Calculated properties

Hg3S2Se (P31m); PET-OMat-S (machine-learned potential) (remark: without LO-TO splitting); highest optical phonon frequency at Γ 248 1/cm
Al7N2P5 (R3m); SevenNet-l3i5 (machine-learned potential) (remark: without LO-TO splitting); highest optical phonon frequency at Γ 701 1/cm
trigonal LiTlMoF6 (P312); PET-OMat-S (machine-learned potential) (remark: without LO-TO splitting); highest optical phonon frequency at Γ 555 1/cm
rhombohedral AuBiS2 (R-3m), (0001)-plane biaxial strain: -1.5%; DFT-HSE06 (remark: without LO-TO splitting); highest optical phonon frequency at Γ 391 1/cm
L21 TiCu2Al; HISS (remark: without LO-TO splitting); highest optical phonon frequency at Γ 300 1/cm
Pt3Pd3Ag3AlIn2 (Cmm2); DFT-PBEsol (remark: without LO-TO splitting); highest optical phonon frequency at Γ 282 1/cm
trigonal ZnNbF6 (P312); PET-OMAD-S (machine-learned potential) (remark: without LO-TO splitting); highest optical phonon frequency at Γ 599 1/cm
cubic CoAlSi (F-43m); N12 (remark: without LO-TO splitting); highest optical phonon frequency at Γ 340 1/cm